Calculated properties

Compound & Case & Method & Remark & Minimum bond length from adsorbed-species hydrogen to surface phosphorus [Å] \\
\hline
monatomic hydrogen adsorbed on the (110) facet of RhAl terminated by both Al and Rh after uptake of 7.9 phosphorus adatoms per square nanometer & 1.01 nm² cell & rev-vdW-DF2 & the surface itself rearranges; the layer rearranges into a lower form than its reference; the search may have missed a lower arrangement of the layer & 1.43 \\